First-principles data

- Hf3Sn2Se5Te5 in P1, neutral native Te interstitial (Te_i), 30-atom cell, from the pure elements: r2SCAN (remark: doubtful: it includes the strain energy of another functional's geometry) defect formation energy 1.68 eV